Calculated properties

| compound | symmetry | case | method | remark | result | observed |
|---|---|---|---|---|---|---|
| Mg4Te3SO16 | P-43m | - | SCAN0 | - | median energy of optical excitations 13.26 eV | - |
| ordered Ge0.75Si0.25 | P3m1, no. 156 | phosphorus substitutional on silicon (P_Si) (site 1 of 4), 1 in every 12 substituted | r2SCAN+rVV10 | - | calculated HOMO-LUMO energy gap ΔEHL 0.000 eV | - |
| ordered Sn0.4Ge0.6 | C2/m, no. 12 | neutral lithium interstitial (Li_i), supercell of 30 atoms | r²SCAN | - | mean density of states in a window of roughly ±0.4 eV centred on EF 0.197 states/eV per atom | - |
| (100) Ni5Fe2 surface | C2/m, no. 12 | 15.0 Å thick | MACE-MPA-0 (machine-learned potential) | - | surface energy 2.40 J m-2 | - |
| V2WNbS8 | P3m1, no. 156 | neutral oxygen interstitial (O_i), supercell of 36 atoms | r2SCAN+D3(BJ) | - | mean density of states in a window of roughly ±0.4 eV centred on EF 0.235 states/eV per atom; spin polarization around the Fermi energy -29.81 %; net spin magnetization integrated over the cell 8.092 μB; highest spin magnetic moment among all atomic sites 0.995 μB | - |
| In2Ag2Ca | Fmmm, no. 69 | magnesium substitutional on indium (Mg_In) (5-fold site), 1 in every 12 substituted | LDA | - | mean density of states in a window of roughly ±0.4 eV centred on EF 0.449 states/eV per atom | - |
| URuAl | P-62m | neutral Al interstitial, 27-atom cell | PBEsol | - | displacement d_max of the most displaced host atom 2.344 Å | - |
| (110) ZnNi2Sc surface | P4/mmm, no. 123 | 11.0 Å thick | PBEsol | - | mean density of states in a window of roughly ±0.2 eV centred on EF 0.469 states/eV per atom | - |
| HfCs2BrI5 | I4mm, no. 107 | neutral hydrogen interstitial (H_i), supercell of 36 atoms | SOGGA | - | highest spin magnetic moment among all atomic sites 0.217 μB | - |
| Hf4S2Se5Te | P3m1 | neutral Se-on-S antisite (site 2 of 2), 48-atom cell | r2SCAN+D3(BJ) | - | mean outward displacement of first-shell atoms from the defect site 0.035 Å; displacement d_max of the most displaced host atom 0.043 Å | - |
| (010) BiOsSe surface | P21/c, no. 14 | 16.0 Å thick | PBEsol | - | EA 4.41 eV | - |
| AuFrI2Cl | I4/mmm, no. 139 | - | r²SCAN | - | effective mass of electrons 0.20 mₑ | - |
| ordered Ga0.75Al0.25P0.25As0.75 | Pc, no. 7 | mercury substitutional on aluminum (Hg_Al), 1 in every 4 substituted | r2SCAN+SOC | doubtful: it includes the strain energy of another functional's geometry | substitution energy 1.60 eV | - |
| Rh2AgGa2 | P4/mbm | (100) surface, 14.2 Å film | LDA | - | calculated VBM–CBM gap 0.00 eV | - |
| V2MoAu | P4/mmm | (110) surface, 11.0 Å film | r2SCAN+D3(BJ)+SOC | - | calculated VBM–CBM gap 0.00 eV | - |
| La6As3TeSe2 | P-1, no. 2 | sulfur substitutional on selenium (S_Se), 1 in every 6 substituted | HSE06 | - | mean density of states in a window of roughly ±0.4 eV centred on EF 0.328 states/eV per atom | - |
| Mg5Pd4In4 | I4/m | (110) surface, 8.6 Å film | HSE06 | - | E_vac − EF 3.94 eV | - |
| Co2Fe8Si | C2/m, no. 12 | - | HSE06 | - | mean density of states in a window of roughly ±0.4 eV centred on EF 0.313 states/eV per atom; spin polarization around the Fermi energy -30.50 %; highest spin magnetic moment among all atomic sites 2.992 μB | - |
| (100) CuPd7P2 surface | I4/mmm, no. 139 | 5.8 Å thick | HSE06 | - | E_vac − EF 4.67 eV | - |
| β-Sr2SiO4 | P21/c | - | LDA | doubtful: it includes the strain energy of another functional's geometry | enthalpy of formation -3.41 eV per atom | formation enthalpy -2329 kJ/mol, or -3.448 eV/atom (monoclinic) |
| ε-Ti2N | P42/mnm | V substituting for Ti, 25% V | WC | doubtful: the average over energy may be far from the value at the Fermi level itself, and can even change the other way | mean density of states in a window of roughly ±0.4 eV centred on EF 0.595 states/eV per atom | - |
| Ca3NiAl3Si2 | P-62m | (10-10) surface, 5.9 Å film | PET-OMat-S (machine-learned potential) | - | surface energy 1.07 J m-2 | - |
| (100) Sr4SbTe2Cl surface | I4/mmm, no. 139 | 13.0 Å thick | HSE06 | - | EA 2.25 eV | - |
| B2NP | Pmc21 | (110) surface, 12.5 Å film | HSE12 | - | IP 5.77 eV | - |